[a mean-field microkinetic model on RPBE//rev-vdW-DF2 (worse than guessing on published processes)] thermal-mode ALD Mo on Mo(321) (precursor: Mo(C6H6)2, co-reactant: HCOOH), doses: 10 Pa for 2 s then 100 Pa for 10 s, with 5 s purges (remark: this model missed its lab check; every site acts as a step edge in the model; the precursor already loosens a ligand as it lands; the model has no sink for the precursor's carbon, so any that stays limits growth; saturation is unsure, as dense layers rebuild the surface; no growth of Mo, with solid C favoured; that may be false, as this functional puts deposition too far uphill; deposition starts late, within 200 more cycles): net number of Mo atoms deposited per unit area per cycle at 400 °C = 0.00 atoms/nm²
[a mean-field microkinetic model on rev-vdW-DF2 (worse than guessing on published processes)] thermal ALD MoSi2 from MoO2Cl2 + Si2Cl6 + H2 (in that order) on Mo/Si-terminated tetragonal MoSi2(110), doses: 10 Pa for 2 s then 100 Pa for 10 s then 100 Pa for 10 s, with 5 s purges (remark: this model missed its lab check; some by-products' volatility is assumed; self-limited growth, with solid SiO2 favoured): net number of Mo atoms deposited per unit area per cycle at 300 °C = 2.2 atoms/nm², net number of Si atoms deposited per unit area per cycle at 300 °C = 4.4 atoms/nm²